crystal & space group & theory & result \\
\hline
O8 Se2 Sr1 U1 & P-1 & r²SCAN & average Bader volume per Sr atom 16.6 Å^3; average Bader volume per U atom 14.8 Å^3; average Bader volume per Se atom 16.9 Å^3; average Bader volume per O atom 16.5 Å^3 \\
Ca1 Ga4 & I4/mmm & r²SCAN & average Bader volume per Ca atom 14.9 Å^3; average Bader volume per Ga atom 21.1 Å^3 \\
C2 Co1 Pa2 & I4/mmm & r²SCAN & average Bader volume per Pa atom 18.5 Å^3; average Bader volume per Co atom 15.8 Å^3; average Bader volume per C atom 12.2 Å^3 \\
ScAgSn & P-62m & r²SCAN & average Bader volume per Sc atom 13.0 Å^3; average Bader volume per Ag atom 22.1 Å^3; average Bader volume per Sn atom 28.8 Å^3 \\
In1 S2 Zr1 & P-3m1 & r²SCAN & average Bader volume per In atom 28.9 Å^3; average Bader volume per Zr atom 12.7 Å^3; average Bader volume per S atom 25.9 Å^3 \\
Ba3 Bi1 O6 Rb1 & R-3c & r²SCAN & average Bader volume per Rb atom 23.1 Å^3; average Bader volume per Ba atom 24.8 Å^3; average Bader volume per Bi atom 12.6 Å^3; average Bader volume per O atom 15.7 Å^3 \\
Ag2AlF5 & Cmcm & r²SCAN & average Bader volume per Ag atom 21.3 Å^3; average Bader volume per Al atom 3.0 Å^3; average Bader volume per F atom 13.6 Å^3 \\
Ag12 Al5 Ca2 & R-3m & r²SCAN & average Bader volume per Ca atom 15.1 Å^3; average Bader volume per Ag atom 21.7 Å^3; average Bader volume per Al atom 13.0 Å^3 \\